Simulation summary

cubic La₇Zn in Fm3̄m, No. 225
functional: r2SCAN
formation energy: 0.0 eV per atom

Sr9Sb3N2 in P-3m1
functional: r2SCAN+rVV10
elastic constant (C11): 81.2 GPa
elastic constant (C12): 21.3 GPa
elastic constant (C13): 17.9 GPa
elastic constant (C33): 83.3 GPa
elastic constant (C44): 25.6 GPa
elastic constant (C14): -4.9 GPa

rhombohedral Sc₃HfFe₈ in R3m, No. 160
functional: r2SCAN
mean Bader charge (Sc): 1.42 e
mean Bader charge (Hf): 1.25 e
mean Bader charge (Fe): -0.69 e

orthorhombic CaIn₆Bi in Cmmm, No. 65
functional: r2SCAN
absorption of a small sphere in water (400 to 700 nm): 8.6 μm²/μm³
absorption of a small sphere in water (700 to 1350 nm): 1.7 μm²/μm³

monoclinic Mg₂CoN₂ in C2/m, No. 12
functional: r2SCAN
elastic constant (C44): 39.3 GPa
elastic constant (C55): 67.3 GPa
elastic constant (C66): 72.0 GPa
elastic constant (C15): 31.4 GPa
elastic constant (C25): -9.8 GPa
elastic constant (C35): 36.5 GPa

tetragonal Ca₂Al in I4/mmm, No. 139
functional: r2SCAN
mean Bader basin volume (Ca): 19.3 Å³
mean Bader basin volume (Al): 55.1 Å³

tetragonal CaMgAu₂ in P4/mmm, No. 123
functional: r2SCAN
calculated band gap: 0.0 eV

ScAsS in Pnma
functional: r2SCAN
field gradient Vzz (Sc): 2.97 ×10²¹ V/m²
field gradient's asymmetry (Sc): 0.17
quadrupole coupling size (Sc): 15.8 MHz
highest NQR line (Sc): 3.37 MHz
field gradient Vzz (As): -23.0 ×10²¹ V/m²
field gradient's asymmetry (As): 0.27

tetragonal MoPd₂Pt in I4/mmm, No. 139
functional: r2SCAN
interband ε2 (3 eV): 26
interband ε2 (5 eV): 6.0

monoclinic Na₂LiPdF₆ in P2₁/c, No. 14
functional: r2SCAN
mean Bader basin volume (Na): 8.1 Å³
mean Bader basin volume (Li): 3.0 Å³
mean Bader basin volume (Pd): 12.1 Å³
mean Bader basin volume (F): 14.1 Å³

tetragonal Y₄AgZn in P4/mmm, No. 123
functional: r2SCAN
formation energy: -0.2 eV per atom

orthorhombic La₂RhPdGe₄ in Amm2, No. 38
functional: r2SCAN
colour CIELAB (L*): 73
colour CIELAB (a*): -1
colour CIELAB (b*): 3
colour CIELAB (C*): 3